According to transition-state theory on rev-vdW-DF2//r²SCAN+rVV10, the reaction [C6H13S]* + MoO2Cl2 → Cl* + [C6H13S]MoO2Cl at a full inhibitor layer of hexanethiol (bound by HexSH + OH* → C6H13S* + H2O; 4.5 per nm²), less one molecule per cell, on non-crystalline Al$_{2}$O$_{3}$ with 7.2 surface OH groups per square nanometer (1.11 nm² periodic slab, gas held at 10 Pa) (remark: not checked against measurements; from a constrained structure, not a true saddle; one patch of a glass that a learned potential made; the products lie above the transition state; the slab has a lower form; the top may be a constrained point on the way into the layer; with estimated vibrations) has an Arrhenius activation energy of the reaction from the adsorbed state at 400 °C of 0.65 eV, a log10(k/s⁻¹) from the adsorbed state at 400 °C of 7.5 and a log10 of the reaction probability at 400 °C of -7.1.
According to transition-state theory on r²SCAN+rVV10, the reaction Ru(tmm)(CO)3 → Ru(tmm)(CO)2* + CO* (Ru(tmm)(CO)3 = tricarbonyl(trimethylenemethane)ruthenium) at a full inhibitor layer of butylphosphonic acid (bound by BuPO3H2 → PC4H10O3* + ½ H2; 5.7 per nm²) on bare Ru(0001) slab (1.57 nm² periodic slab, gas held at 10 Pa) (remark: not checked against measurements; a structure isn't fully relaxed; a surface atom is drawn up, over an unknown barrier; from a constrained structure, not a true saddle; other bonds change too; the reference layer relaxed to a lower form; with estimated vibrations) has an Arrhenius activation energy of the reaction from the adsorbed state at 250 °C of 6.23 eV, a log10 of the frequency factor for reaction of the adsorbed molecule in s⁻¹ at 250 °C of 12.5, a log10(k/s⁻¹) from the adsorbed state at 250 °C of -47.5 and a log10 of the reaction probability at 250 °C of -61.3.
According to transition-state theory on r²SCAN+rVV10, the reaction [C4H9S]* + AlCl3 → Cl* + [C4H9S]AlCl2* at a full inhibitor layer of butanethiol (bound by BuSH → C4H9S* + ½ H2; 6.1 per nm²), less one molecule per cell, on bare Cu(111) slab (1.48 nm² periodic slab, gas held at 10 Pa) (remark: not checked against measurements; from a constrained structure, not a true saddle; the top may be a constrained point on the way into the layer; with estimated vibrations) has an Arrhenius activation energy of the reaction from the adsorbed state at 250 °C of 0.31 eV, a log10 of the frequency factor for reaction of the adsorbed molecule in s⁻¹ at 250 °C of 12.1, a log10(k/s⁻¹) from the adsorbed state at 250 °C of 9.1, a lg(k$_{rev}$/s⁻¹), T = 250 °C of 4.9 and a log10 of the forward turnover frequency in s⁻¹ at 250 °C, neglecting the reverse reaction of 1.8.
At the transition-state theory on optB88-vdW//r²SCAN+rVV10 level, the reaction O-H* + hexyne → O-(hexyne·H)* (hexyne = 3-hexyne) on hydroxylated m-ZrO$_{2}$(-111) with 4.5 × 10¹⁴ bridging OH/cm² (1.33 nm² periodic slab, gas held at 10 Pa) (remark: r2SCAN+rVV10 missed its lab check on sticking probabilities; a lower path may exist) shows an Arrhenius activation energy of the reaction from the adsorbed state at 250 °C of 1.12 eV, a log10(k/s⁻¹) from the adsorbed state at 250 °C of 1.1, a lg(k$_{rev}$/s⁻¹), T = 250 °C of 0.4 and a log10 of the forward turnover frequency in s⁻¹ at 250 °C, neglecting the reverse reaction of -4.0.
At the transition-state theory on optB88-vdW//r²SCAN+rVV10 level, the reaction O-H* + HfCp2Cl2 → O-Hf(C5H5)2Cl* + HCl (HfCp2Cl2 = dichlorobis(cyclopentadienyl)hafnium) at a full inhibitor layer of bis(dimethylamino)dimethylsilane (bound by SiMe2(NMe2)2 + H* → SiC4H12N* + C2H7N; 2.1 per nm²) on non-crystalline SiO$_{2}$ with 4.1 surface OH groups per square nanometer (1.45 nm² periodic slab, gas held at 10 Pa) (remark: not checked against measurements; an unconfirmed saddle; one patch of a glass that a learned potential made; the slab has a lower form; with estimated vibrations) shows an Arrhenius activation energy of the reaction from the adsorbed state at 250 °C of 1.74 eV, a log10(k/s⁻¹) from the adsorbed state at 250 °C of -6.2, a lg(k$_{rev}$/s⁻¹), T = 250 °C of 11.2 and a log10 of the reaction probability at 250 °C of -13.7.
At the transition-state theory on r²SCAN+rVV10 level, the reaction [C2H6N]* + HfCp2Me2 → Me* + [C2H6N]Hf(C5H5)2Me (HfCp2Me2 = bis(cyclopentadienyl)dimethylhafnium) at a full inhibitor layer of bis(dimethylamino)dimethylsilane (bound by SiMe2(NMe2)2 → SiC4H12N* + C2H6N*; 1.3 per nm²) on bare W(110) (1.48 nm² cell, gas at 10 Pa) (remark: not checked against measurements; with estimated vibrations) shows an Arrhenius activation energy of the reaction from the adsorbed state at 250 °C of 1.85 eV, a log10 of the frequency factor for reaction of the adsorbed molecule in s⁻¹ at 250 °C of 10.0, a log10(k/s⁻¹) from the adsorbed state at 250 °C of -7.9, a lg(k$_{rev}$/s⁻¹), T = 250 °C of -5.8, an Arrhenius desorption energy E$_{des}$ of the gaseous product, T = 250 °C of 1.01 eV and a log10 of the frequency factor for desorption of the gaseous product in s⁻¹ at 250 °C of 21.3.
At the transition-state theory on optB88-vdW//r²SCAN+rVV10 level, the reaction phenol → C6H5O* + H* (by C-H scission, on the surface's metal atoms) on bare TiN(100) (1.16 nm² cell, gas at 10 Pa) (remark: r2SCAN+rVV10 missed its lab check on sticking probabilities; with estimated vibrations) shows an Arrhenius activation energy of the reaction from the adsorbed state at 250 °C of 1.43 eV, a log10(k/s⁻¹) from the adsorbed state at 250 °C of -1.2, a lg(k$_{rev}$/s⁻¹), T = 250 °C of 6.1 and a log10 of the reaction probability at 250 °C of -9.0.
According to transition-state theory on optB88-vdW//r²SCAN+rVV10, the reaction O-H* + HfCl4 → O-HfCl3* + HCl at a full inhibitor layer of (dimethylamino)trimethylsilane (bound by SiMe3(NMe2) + H* → SiC3H9* + C2H7N; 2.0 per nm²) on β-Si3N4(0001) with 6.0 OH and 6.0 NH per nm² (1.50 nm² cell, gas at 10 Pa) (remark: not checked against measurements; from a constrained structure, not a true saddle; the slab has a lower form; with estimated vibrations) has an Arrhenius activation energy of the reaction from the adsorbed state at 250 °C of 1.23 eV, a log10(k/s⁻¹) from the adsorbed state at 250 °C of -0.3 and a log10 of the reaction probability at 250 °C of -13.7.
According to transition-state theory on ωB97M-V//r²SCAN+rVV10, the reaction O-H* + Hf(NMe2)4 → O-Hf(NMe2)3* + HNMe2 (Hf(NMe2)4 = tetrakis(dimethylamido)hafnium) at a full inhibitor layer of trimethoxy(propyl)silane (bound by Si(nPr)(OMe)3 + H* → SiC5H13O2* + CH4O; 2.5 per nm²), less one molecule per cell, on non-crystalline HfO$_{2}$ with 6.7 surface OH groups per square nanometer (1.19 nm² periodic slab, gas held at 10 Pa) (remark: not checked against measurements; from a constrained structure, not a true saddle; one patch of a glass that a learned potential made; the top may be a constrained point on the way into the layer; with estimated vibrations) has an Arrhenius activation energy of the reaction from the adsorbed state at 250 °C of 0.71 eV, a log10(k/s⁻¹) from the adsorbed state at 250 °C of 0.6, a lg(k$_{rev}$/s⁻¹), T = 250 °C of 6.9 and a log10 of the reaction probability at 250 °C of -9.4.
At the transition-state theory on r²SCAN+rVV10 level, the reaction OH* + H2 → H* + H2O on Cu$_{2}$O(100) with bridging OH at an areal density of 5.6/nm², standing in for copper's native oxide (1.43 nm² periodic slab, gas held at 10 Pa) (remark: this method missed its lab check on barriers) shows an Arrhenius activation energy of the reaction from the adsorbed state at 250 °C of 1.00 eV, a log10 of the frequency factor for reaction of the adsorbed molecule in s⁻¹ at 250 °C of 10.5, a log10(k/s⁻¹) from the adsorbed state at 250 °C of 0.9, a lg(k$_{rev}$/s⁻¹), T = 250 °C of 10.1 and a log10 of the reaction probability at 250 °C of -11.4.
At the transition-state theory on optB88-vdW//r²SCAN+rVV10 level, the reaction [C6H6N]* + Mo(NtBu)2(NMe2)2 → NMe2* + [C6H6N]Mo(NtBu)2(NMe2)* (Mo(NtBu)2(NMe2)2 = bis(tert-butylimido)bis(dimethylamido)molybdenum) at a full inhibitor layer of aniline (bound by aniline → C6H6N* + ½ H2; 2.6 per nm²), less one molecule per cell, on bare Mo(110) slab (1.54 nm² periodic slab, gas held at 10 Pa) (remark: not checked against measurements; an unconfirmed saddle; with estimated vibrations) shows an Arrhenius activation energy of the reaction from the adsorbed state at 250 °C of 0.10 eV, a log10(k/s⁻¹) from the adsorbed state at 250 °C of 8.6, a lg(k$_{rev}$/s⁻¹), T = 250 °C of 4.5 and a log10 of the forward turnover frequency in s⁻¹ at 250 °C, neglecting the reverse reaction of 3.4.
According to transition-state theory on r²SCAN+rVV10, the reaction O-H* + Hf(NMe2)4 → O-Hf(NMe2)3* + HNMe2 (Hf(NMe2)4 = tetrakis(dimethylamido)hafnium) at a full inhibitor layer of (dimethylamino)trimethylsilane (bound by SiMe3(NMe2) + H* → SiC3H9* + C2H7N; 2.7 per nm²), less one molecule per cell, on amorphous MoO3 with 4.1 OH per nm² (a model of molybdenum's native oxide) (1.46 nm² cell, gas at 10 Pa) (remark: not checked against measurements; from a constrained structure, not a true saddle; one patch of a glass that a learned potential made; the true top may be higher; with estimated vibrations) has an Arrhenius activation energy of the reaction from the adsorbed state at 250 °C of 0.65 eV, a log10 of the frequency factor for reaction of the adsorbed molecule in s⁻¹ at 250 °C of 12.6, a log10(k/s⁻¹) from the adsorbed state at 250 °C of 6.4, a lg(k$_{rev}$/s⁻¹), T = 250 °C of 5.0 and a log10 of the reaction probability at 250 °C of -0.2.
According to transition-state theory on rev-vdW-DF2//r²SCAN+rVV10, the reaction Ru(tmm)(CO)3 → Ru(tmm)(CO)2* + CO* (Ru(tmm)(CO)3 = tricarbonyl(trimethylenemethane)ruthenium) at a full inhibitor layer of trimethoxy(propyl)silane (bound by Si(nPr)(OMe)3 → SiC6H15O3* + ½ H2; 1.8 per nm²), less one molecule per cell, on bare Pt(111) slab (1.67 nm² periodic slab, gas held at 10 Pa) (remark: not checked against measurements; with estimated vibrations) has an Arrhenius activation energy of the reaction from the adsorbed state at 250 °C of 0.37 eV, a log10(k/s⁻¹) from the adsorbed state at 250 °C of 9.5, a lg(k$_{rev}$/s⁻¹), T = 250 °C of 9.5 and a log10 of the forward turnover frequency in s⁻¹ at 250 °C, neglecting the reverse reaction of 4.2.
According to transition-state theory on HSE06-D3(BJ)//r²SCAN+rVV10, the reaction O-H* + Ru(EtCp)2 → O-Ru(EtCp)* + EtCpH (Ru(EtCp)2 = bis(ethylcyclopentadienyl)ruthenium) at a full inhibitor layer of ethanol (bound by EtOH + OH* → C2H5O* + H2O; 4.1 per nm²), less one molecule per cell, on non-crystalline TiO$_{2}$ with 4.1 surface OH groups per square nanometer (1.46 nm² periodic slab, gas held at 10 Pa) (remark: not checked against measurements; an unconfirmed saddle; one patch of a glass that a learned potential made; with estimated vibrations) has an Arrhenius activation energy of the reaction from the adsorbed state at 250 °C of 2.57 eV, a log10(k/s⁻¹) from the adsorbed state at 250 °C of -12.1, a lg(k$_{rev}$/s⁻¹), T = 250 °C of 4.4 and a log10 of the reaction probability at 250 °C of -22.4.
According to transition-state theory on HSE06-D3(BJ)//r²SCAN+rVV10, the reaction MoCl5 → MoCl4* + Cl* at a full inhibitor layer of (dimethylamino)trimethylsilane (bound by SiMe3(NMe2) + H* → SiC3H9* + C2H7N; 2.7 per nm²), less one molecule per cell, on OH-terminated a-WO$_{3}$ (4.1 OH/nm²) as a model for tungsten native oxide (1.46 nm² periodic slab, gas held at 10 Pa) (remark: not checked against measurements; from a constrained structure, not a true saddle; one patch of a glass that a learned potential made; with estimated vibrations) has an Arrhenius activation energy of the reaction from the adsorbed state at 400 °C of 0.35 eV, a log10(k/s⁻¹) from the adsorbed state at 400 °C of 10.6, a lg(k$_{rev}$/s⁻¹), T = 400 °C of 10.4 and a log10 of the forward turnover frequency in s⁻¹ at 400 °C, neglecting the reverse reaction of 3.8.
At the transition-state theory on rev-vdW-DF2//r²SCAN+rVV10 level, the reaction MoCl5 → MoCl4* + Cl* at a full inhibitor layer of 3-hexyne (bound by hexyne → C6H9* + ½ H2; 3.4 per nm²) on bare Co(0001) slab (1.47 nm² periodic slab, gas held at 10 Pa) (remark: not checked against measurements; each molecule is taken to wait as the bound ion; from a constrained structure, not a true saddle; the adsorbed precursor is ionized, so this holds only at about one per cell; with estimated vibrations) shows an Arrhenius activation energy of the reaction from the adsorbed state at 400 °C of 0.52 eV, a log10(k/s⁻¹) from the adsorbed state at 400 °C of 8.3 and a log10 of the forward turnover frequency in s⁻¹ at 400 °C, neglecting the reverse reaction of 4.0.